Simulation summary

* cassiterite (SnO2), N dopant on an O site, net spin 1 μB at charge +4 and 2 μB at charge +3, in a metastable form at charge +4: HISS (remark: it has rearranged away from the named sites; the same atoms are lower as another defect; one charge is never the lowest (negative U); an unsure charge correction; one vibration describes it poorly; from an extrapolated curve; such barriers missed their lab check, and real ones can be far lower) Marcus electron-capture barrier, q = +4 0.11 eV, Marcus barrier for valence-band hole capture by the +3 charge state 0.39 eV
* monoclinic HfO2 (space group P21/c), C on O's site next to a vacancy of O, on the O site with 4 Hf neighbours at a mean 2.20 Å and the O site with 3 Hf neighbours at a mean 2.08 Å, net spin 1 μB at charge +1 and 0 μB at charge 0: DD-r²SCAN (remark: one charge is never the lowest (negative U); the host also self-traps holes; such barriers missed their lab check, and real ones can be far lower) Marcus barrier for valence-band hole capture by the 0 charge state 0.74 eV
* HfZrO4 (space group Pc), Hf vacancy, net spin 1 μB at charge -1 and 0 μB at charge -2: DD-r²SCAN (remark: the host also self-traps holes; such barriers missed their lab check, and real ones can be far lower) Marcus barrier for valence-band hole capture by the -2 charge state 0.07 eV
* 4H-SiC (space group P63mc), P on C's site next to a vacancy of C, on the hexagonal site of C and the quasi-cubic site of C, net spin 1 μB at charge +2 and 0 μB at charge +1, in a metastable form at charge +2: DD-r²SCAN (remark: such barriers missed their lab check, and real ones can be far lower) Marcus electron-capture barrier, q = +2 1.17 eV, classical hole capture barrier at charge +1 from the configuration coordinate diagram 0.15 eV, Marcus barrier for valence-band hole capture by the +1 charge state 0.13 eV
* zinc-blende SiGe (space group F-43m), C on Si's site next to interstitial H, an ordered alloy, net spin 0 μB at charge +1 and 1 μB at charge 0: r²SCAN (remark: the same atoms are lower as another defect; other motions may carry the capture; one charge would lose its carrier to a band; such barriers missed their lab check, and real ones can be far lower) Marcus electron-capture barrier, q = +1 1.56 eV
* Ge-I, substitutional S adjacent to substitutional Sn, net spin 0 μB at charge +2 and 1 μB at charge +1: r²SCAN (remark: depends on the cell's size; such barriers missed their lab check, and real ones can be far lower) Marcus electron-capture barrier, q = +2 1.21 eV, classical hole capture barrier at charge +1 from the configuration coordinate diagram 0.02 eV, Marcus barrier for valence-band hole capture by the +1 charge state 0.02 eV
* bixbyite In2O3 (space group Ia-3), Hf on In's site next to a vacancy of O, on the In site with 6 O neighbours at a mean 2.19 Å, net spin 0 μB at charge +3 and 1 μB at charge +2: HSE06 (remark: the pair isn't bound at some charges; the host also self-traps holes; from an extrapolated curve; such barriers missed their lab check, and real ones can be far lower) Marcus barrier for valence-band hole capture by the +2 charge state 1.19 eV
* wurtzite AlN (space group P63mc), Al on the N site, net spin 3 μB at charge +1 and 2 μB at charge 0: HSE06 (remark: the carrier changes its orbital on the way; such barriers missed their lab check, and real ones can be far lower) Marcus electron-capture barrier, q = +1 0.55 eV, Marcus barrier for valence-band hole capture by the 0 charge state 2.46 eV
* hexagonal La2O3 (space group P-3m1), vanadium (V, which isn't a vacancy) on La's site, net spin 2 μB at charge 0 and 3 μB at charge -1: HSE06 (remark: one vibration describes it poorly; the host also self-traps holes; from an extrapolated curve; such barriers missed their lab check, and real ones can be far lower) Marcus barrier for valence-band hole capture by the -1 charge state 0.81 eV
* rutile TiO2 (space group P42/mnm), Tc dopant on a Ti site, net spin 3 μB at charge -2 and 4 μB at charge -3: HISS (remark: a lower electronic state was found; the carrier changes its orbital on the way; depends on the cell's size; such barriers missed their lab check, and real ones can be far lower) Marcus electron-capture barrier, q = -2 0.01 eV
* diamond cubic Si (space group Fd-3m), Zn on Si's site next to interstitial F, net spin 2 μB at charge +1 and 1 μB at charge 0: DD-r²SCAN (remark: the spin is unsure; the carrier changes its orbital on the way; from an extrapolated curve; such barriers missed their lab check, and real ones can be far lower) Marcus electron-capture barrier, q = +1 1.61 eV, classical hole capture barrier at charge 0 from the configuration coordinate diagram 0.03 eV, Marcus barrier for valence-band hole capture by the 0 charge state 0.02 eV
* low quartz (SiO2), O vacancy adjacent to the O vacancy, net spin 1 μB at charge +3 and 0 μB at charge +2, in a metastable form at charge +2: r²SCAN (remark: one charge is never the lowest (negative U); an unsure charge correction; one vibration describes it poorly; such barriers missed their lab check, and real ones can be far lower) Marcus electron-capture barrier, q = +3 1.17 eV, classical hole capture barrier at charge +2 from the configuration coordinate diagram 0.14 eV, Marcus barrier for valence-band hole capture by the +2 charge state 0.13 eV